{"compound": "cluster of 2 W atoms on the clean β-Si3N4(0001) surface", "system": "adsorption only, no surface reaction", "method": "HSE06+D3(BJ)//r²SCAN+rVV10", "remark": "the same calculation in r2SCAN+rVV10 missed its lab check; an atom lies within the surface; rests on an intact structure that is metastable against reacting with the surface; the surface is metastable, as it has a lower form; the flat form isn't level", "energy of the heaped or upright form less the flat-lying form [eV]": 0.10}
{"compound": "2-atom copper nucleus on α-cristobalite SiO2(101) bearing 4.9 single (non-geminal) silanols per nm²", "system": "adsorption only, no surface reaction", "method": "r²SCAN+rVV10", "remark": "this method missed its lab check; may include a change of the surface itself", "energy of the heaped or upright form less the flat-lying form [eV]": -0.02}
{"compound": "6-atom Mo cluster on the bare MgO(100) surface", "system": "adsorption only, no surface reaction", "method": "DFT (PBEsol)", "remark": "the same calculation in r2SCAN+rVV10 missed its lab check; the flat form isn't level", "energy of the heaped or upright form less the flat-lying form [eV]": -1.72}
{"compound": "4-atom Ta cluster on the bare TaC(100) surface", "system": "adsorption only, no surface reaction", "method": "r²SCAN+rVV10", "remark": "this method missed its lab check", "energy of the heaped or upright form less the flat-lying form [eV]": 3.16}
{"compound": "5-atom Pt cluster on the bare TiN(100) surface", "system": "adsorption only, no surface reaction", "method": "DFT (PBEsol)", "remark": "the same calculation in r2SCAN+rVV10 missed its lab check; a larger cell may hold a lower, longer shape", "energy of the heaped or upright form less the flat-lying form [eV]": -0.67}
{"compound": "graphene-supported Ti_5 cluster", "system": "adsorption only, no surface reaction", "method": "DFT (PBEsol)", "remark": "the same calculation in r2SCAN+rVV10 missed its lab check", "energy of the heaped or upright form less the flat-lying form [eV]": -0.60}
{"compound": "4-atom Pt cluster on the bare AlN(10-10) surface", "system": "adsorption only, no surface reaction", "method": "r²SCAN+rVV10", "remark": "this method missed its lab check; a larger cell may hold a lower, longer shape", "energy of the heaped or upright form less the flat-lying form [eV]": 0.23}
{"compound": "Ta_3 on α-Al2O3(0001) with 15.3 μ-OH per nm² (hydroxylated surface)", "system": "adsorption only, no surface reaction", "method": "DFT (PBEsol)", "remark": "the same calculation in r2SCAN+rVV10 missed its lab check; rests on an intact structure that is metastable against reacting with the surface", "energy of the heaped or upright form less the flat-lying form [eV]": -0.35}
{"compound": "supported Bi_2 cluster on a single layer of WSe2", "system": "adsorption only, no surface reaction", "method": "r²SCAN+rVV10", "remark": "this method missed its lab check", "energy of the heaped or upright form less the flat-lying form [eV]": 0.11}
{"compound": "In_5 cluster on the clean m-HfO2(-111) surface", "system": "adsorption only, no surface reaction", "method": "r²SCAN+rVV10", "remark": "this method missed its lab check; a larger cell may hold a lower, longer shape; the flat form isn't level", "energy of the heaped or upright form less the flat-lying form [eV]": 0.38}
{"compound": "Al_6 supported on non-terminated Si(100) with a p(2×2) buckled-dimer structure", "system": "adsorption only, no surface reaction", "method": "DFT (PBEsol)", "remark": "the same calculation in r2SCAN+rVV10 missed its lab check; the flat form isn't level", "energy of the heaped or upright form less the flat-lying form [eV]": 1.22}
{"compound": "Mn 6-mer on monolayer hexagonal BN", "system": "adsorption only, no surface reaction", "method": "HSE06+D3(BJ)//r²SCAN+rVV10", "remark": "the same calculation in r2SCAN+rVV10 missed its lab check; the program warned about an electronic state", "energy of the heaped or upright form less the flat-lying form [eV]": -0.98}
{"compound": "Ru3 on S-deficient monolayer MoS2 (freestanding, one S vacancy per 16 top S sites)", "system": "adsorption only, no surface reaction", "method": "DFT (PBEsol)", "remark": "the same calculation in r2SCAN+rVV10 missed its lab check", "energy of the heaped or upright form less the flat-lying form [eV]": 1.47}
{"compound": "Pd_5 on Ru(0001)-(2×2)-O (0.25 ML, hcp sites)", "system": "adsorption only, no surface reaction", "method": "r²SCAN+rVV10", "remark": "this method missed its lab check; a larger cell may hold a lower, longer shape; rests on an intact structure that is metastable against reacting with the surface; the slab's magnetism may be an artefact", "energy of the heaped or upright form less the flat-lying form [eV]": 1.14}
{"compound": "cluster of 3 Cu atoms on the clean β-Mo2N(001) surface", "system": "adsorption only, no surface reaction", "method": "DFT (PBEsol)", "remark": "the same calculation in r2SCAN+rVV10 missed its lab check; a much lower form may have been missed", "energy of the heaped or upright form less the flat-lying form [eV]": 2.42}
{"compound": "supported Mn_4 cluster on a single layer of WS2", "system": "adsorption only, no surface reaction", "method": "r²SCAN+rVV10", "remark": "this method missed its lab check", "energy of the heaped or upright form less the flat-lying form [eV]": -0.30}